[RPBE ΔSCF on r2SCAN+rVV10 geometries] clean Co(0001), surface Co atom (bonded to 9 Co, and to 2 N of the adsorbate; level with the adsorbate-free surface's top heavy atom) beside intact adsorbed N2O, θ = 1.19 nm⁻² (remark: its calibration, in a metal, may not carry over; at best metastable, as a reacted form is lower; about the mean of a spin-split line): Co 2p3/2 binding energy (referenced to the Fermi level, calibrated to one measured line) = 778.15 eV
[RPBE ΔSCF on r2SCAN+rVV10 geometries] bare CoSi2(111), ending in a Si-Co-Si trilayer, surface Co atom (bonded to 7 Si, and to Ti of the adsorbate; 0.5 Å below the adsorbate-free surface's top heavy atom) beside intact adsorbed TiI4, coverage 0.91 per nm² (remark: its lab check passed, but had no case like this; partly dissociated, with a bond stretched by over 18%; its calibration, in a metal, may not carry over; at best metastable, as a reacted form is lower): Co 2p3/2 binding energy (referenced to the Fermi level, calibrated to one measured line) = 778.86 eV